Computed values

At the DFT-r2SCAN level, H5 K1 Na1 Rh1 (space group #25) shows an energy relative to the most stable decomposition products of 39 meV atom⁻¹.

According to DFT-r2SCAN, BaPb2F6 (space group P-3m1) (remark: without LO-TO splitting) has an ω_max(Γ) of 316 cm-1.

At the r2SCAN+rVV10 level, double perovskite Cs2AgInBr6 shows a static k value of 9.

At the DFT-r2SCAN level, RbNaAu (space group Pnma) shows a lowest plasma energy ħω_p over all polarisations of 2.28 eV, a solar absorptance αs (flat surface) of 52 %, a plasmonic quality factor −ε1/ε2 at 633 nm of 0.63, a reflectivity at 633 nm of 48 % and a visible light transmittance of a film 10 nm thick of 71 %.

According to a calculation of effective masses (r2SCAN on HSE06's structure, without spin-orbit coupling), CaTiN2 (space group P4/nmm) has a ⟨mh*⟩ (r²SCAN) of 0.59 mₑ, a conduction-band density of states effective mass of 1.12 mₑ, a smallest principal value of the conduction-band effective mass tensor of 0.23 mₑ, an energy separation to the next conduction band at the CBM of 1.72 eV, a m*_DOS,h of 1.26 mₑ and a mh* along the lightest direction of 0.44 mₑ.

At the r2SCAN+rVV10 level, Ga1 Li1 Nb1 Rh1 (space group #216) shows a calculated Eg (direct) of 1.20 eV.

According to DFT-r2SCAN, B1 K1 N2 Na2 (space group #139) has a V/N of 15 Å³ per atom.

At the DFT-r2SCAN level, Ac1 B1 O3 (space group #11) shows a formation energy per atom of -3.4 eV per atom.